Computed values

formula & system & functional & remark & ¹¹⁵In quadrupolar coupling constant C_Q [MHz] & electric field gradient asymmetry parameter \\
\hline
low-density amorphous InGaZnO$_4$ (4.75 g/cm³) & In atom (neighbours O at 2.10, 2.11, 2.15, 2.17 and 2.29 Å; nearest metal Zn at 3.02 Å; 2.97 Å from the defect) at interstitial H (charge +1; as a hydroxyl; nearest metals Ga at 2.5 Å, In at 2.8 Å, In at 2.9 Å, In at 3.0 Å and In at 3.0 Å) & DFT-r2SCAN & such values missed their lab check, which had only other elements; a learned potential made the glass; includes a lasting rearrangement of the glass & 289 & 0.36 \\